SrAg$_2$GaSn [I4mm]; DFT-r2SCAN (remark: metallic, and in good metals electrons carry most of the heat); bulk modulus divided by modulus of rigidity: 3.10; longitudinal wave speed c$_L$: 3.52 km s⁻¹; sound velocity v$_T$ (shear mode): 1.67 km s⁻¹; mean sound velocity v$_m$: 1.88 km s⁻¹; Θ$_D$: 195 K; amorphous limit of the lattice thermal conductivity: 0.46 W m-1 K-1
Mg2IrGe2 [P4/mbm]; DFT-r2SCAN; magnitude of e²qQ/h at the Ir site: 584 MHz; highest nuclear quadrupole resonance frequency of iridium: 292 MHz
21R-SiC [R3m], p-type transport; r2SCAN + SOC; Seebeck coefficient S at T = 900 K and doping concentration 1e+18 cm⁻³: 748 μV K⁻¹; Seebeck coefficient S at T = 900 K and doping concentration 1e+19 cm⁻³: 550 μV K⁻¹
Ba2MgAg [R3m]; r2SCAN+rVV10; calculated energy band gap: 0.00 eV
YAuO$_3$ [P2$_1$/m], Mössbauer hyperfine parameters of 197Au; DFT-r2SCAN; quadrupole splitting (QS) at the Au site: -2.02 mm/s; EFG V$_{zz}$ (Au): -17.5 ×10²¹ V/m²; asymmetry parameter of the electric field gradient at Au: 0.74
HfRh2Ir [P4/mmm]; DFT-r2SCAN; EFG V$_{zz}$ (Hf): 4.00 ×10²¹ V/m²; magnitude of e²qQ/h at the Hf site: 326 MHz; highest nuclear quadrupole resonance frequency of hafnium: 69.8 MHz
Sr2Zn [C2/m]; DFT-r2SCAN; total magnetic moment per atom: 0.04 μB/atom
1T-TaS$_2$/monolayer PbI$_2$; r2SCAN+rVV10; vacuum level change (sheet-covered minus bare surface): -0.134 eV